Simulation summary

Q: What does r²SCAN with HSE06 band edges give for Ru2Si deposited on Si(100), with Bi segregated at the interface (remark: this method failed its lab check)?
A: The E_c − E_F at the interface is 0.43 eV and the E_F − E_v at the interface is 0.69 eV.

Task: estimate the r²SCAN with HSE06 band edges result for Mo2N deposited on ZnO(000-1) (remark: this method failed its lab check).
Answer: E_c − E_F at the interface -0.07 eV and E_F − E_v at the interface 2.57 eV

Task: estimate the DFT (r2SCAN) result for the a-La2Ti2O7–GaN interface (remark: a learned potential made the glass).
Answer: insulator density 5.027 g/cm^3 and relative permittivity of the insulating film at optical frequencies 4.379

Q: What does r²SCAN+rVV10 give for CoSi(110) (P213) grown on BaSrTi2O6(100) (I4mm) [perovskite (110)]?
A: The closest atomic contact across the interface is 1.63 Å and the interface dipole barrier is 1.39 eV.

Q: What does r²SCAN+rVV10 with HSE06 band edges give for Rh(111) on B2O3(01−11) (trigonal boria structure)?
A: The E_c − E_F at the interface is 4.09 eV.

Q: What does r²SCAN with hybrid band edges give for the a-Si0.6Al0.4O0.72N0.72–GaN interface (remark: a learned potential made the glass)?
A: The band offset VBM(GaN) − VBM(Si0.6Al0.4O0.72N0.72) is -0.159 eV.

Q: What does r²SCAN+rVV10 give for Nb4O5(100) (P42/nmc) grown on Nb(110) (Im-3m)?
A: The interfacial work of separation is 3.78 J m-2, the closest atomic contact across the interface is 2.18 Å and the ΔΦ (Nb4O5 relative to Nb) is -0.38 eV.

Task: estimate the DFT (r2SCAN) result for CoSi2 deposited on GaN(10-10).
Answer: specific interfacial energy 1.72 J m-2

Q: What does r²SCAN with hybrid band edges give for amorphous Hf0.6Y0.4O1.8 on GaN (remark: a learned potential made the glass)?
A: The band offset VBM(GaN) − VBM(Hf0.6Y0.4O1.8) is 1.42 eV.

Task: estimate the r²SCAN+rVV10 result for La(001) on YSi(010) (remark: this method failed its lab check).
Answer: interfacial work of separation 1.66 J m-2, W_ad (capped at 2γ_metal) 1.66 J m-2 and Young contact angle θ_Y 12 deg

Q: What does r²SCAN+rVV10 with HSE06 band edges give for the RuSb2(110) (Pnnm)/SiC(110) (F-43m) interface?
A: The band offset VBM(RuSb2) − VBM(SiC) is 0.76 eV and the band offset CBM(RuSb2) − CBM(SiC) is -0.94 eV.

Task: estimate the r²SCAN+rVV10 result for BaTiO3(110) (P4mm) grown on Ba2ZrO4(001) (I4/mmm).
Answer: interfacial work of separation 0.71 J m-2, closest atomic contact across the interface 2.53 Å and interface dipole barrier 1.13 eV

Q: What does r²SCAN+rVV10 with HSE06 band edges give for C2/m Y2Si2O7(110) on F-43m ZnTe(110)?
A: The band offset VBM(Y2Si2O7) − VBM(ZnTe) is -2.93 eV and the band offset CBM(Y2Si2O7) − CBM(ZnTe) is 1.66 eV.

Task: estimate the r²SCAN+rVV10 with HSE06 band edges result for a bilayer with PtSe2 on top of WSi2N4 (remark: this method failed a lab check: barrier for holes).
Answer: band offset VBM(WSi2N4) − VBM(PtSe2) 0.126 eV

Task: estimate the DFT (r2SCAN) result for LuSi deposited on Si(100), with Li segregated at the interface.
Answer: specific interfacial energy 0.96 J m-2

Task: estimate the r²SCAN+rVV10 with HSE06 band edges result for Pb(111)/1L-SnSe (remark: this method failed a lab check: a barrier's change between two contacts, against spectra).
Answer: E_c − E_F at the interface 0.552 eV and E_F − E_v at the interface 0.994 eV